Computed values

Calculations on PtPdSe4 (No. 14) with M06-2X yield a calculated VBM–CBM gap of 3.59 eV. With MS0, we obtain for HfTiGe2C4 (No. 156) (keeping the HfTiSi2C4 lattice) a calculated VBM–CBM gap of 1.48 eV. Calculations on BeZn2S3 (No. 44) (6 GPa) with DFT (PBEsol) yield a calculated VBM–CBM gap of 2.81 eV. With r2SCAN+rVV10, we obtain for PtPbS2Se (No. 12) (keeping the PtGeS2Se lattice) (remark: doubtful: a control may not isolate what it is meant to, or may not be quite as described) a calculated VBM–CBM gap of 0.25 eV. Calculations on Ta2VN3 (No. 190) (keeping the Ta2NbN3 lattice) with hybrid DFT (HSE06) yield a calculated VBM–CBM gap of 0.00 eV. Calculations on ilmenite-type ZnGeO3 (R-3) (+3% biaxial strain in the (11-20) plane) with RS-DDH yield a calculated VBM–CBM gap of 4.78 eV. Calculations on LiAg3TiSe4 (No. 215) with hybrid DFT (HSE06) yield a calculated VBM–CBM gap of 2.19 eV. With HISS, we obtain for ScAuCu (No. 123) a calculated VBM–CBM gap of 0.00 eV.